a free-standing (111) film of 5 cation layers cut from cubic (Fm-3m) HfO2, in-plane lattice relaxed, with areas as cut, bare, held to its symmetry; r²SCAN+rVV10 (remark: not checked against measurements; keeps its phase only while its symmetry is held; the k-mesh can miss a band edge); ionisation energy I (mean of top and bottom faces) 7.47 eV; mean electron affinity of the two faces 2.90 eV; calculated Eg (counting any surface states) 4.57 eV
free-standing (010) slab of polar orthorhombic (Pca21) ZrO₂ with 5 cation layers, polar axis along c, clean surfaces; HSE06 on r²SCAN+rVV10 geometries (remark: not checked against measurements; it may have no barrier to the lower form; only metastable; the k-mesh can miss a band edge); IP (surface with the higher vacuum level) 7.99 eV; depth of the valence band maximum below the lower of the two surface vacuum levels 7.93 eV; EA (higher-vacuum-level surface) 3.21 eV; χ (surface with lower E_vac) 3.15 eV; calculated Eg (counting any surface states) 4.78 eV
a free-standing (110) film of 8 cation layers cut from monoclinic (P21/c) Hf0.5Zr0.5O2, Hf and Zr in alternate planes, with 3 H2O taken up on each face per 38 Å² cell; one-shot HSE06 on r²SCAN+rVV10 orbitals and geometries (remark: not checked against measurements; sensitive to the arrangement of H; the k-mesh can miss a band edge); IP (surface with the higher vacuum level) 6.99 eV; depth of the valence band maximum below the lower of the two surface vacuum levels 6.88 eV; EA (higher-vacuum-level surface) 1.30 eV; χ (surface with lower E_vac) 1.19 eV; calculated Eg (counting any surface states) 5.69 eV